- Mg4IrPdGe2 (P-6m2): MACE-MPA-0 (machine-learned potential) heat of formation -0.44 eV atom⁻¹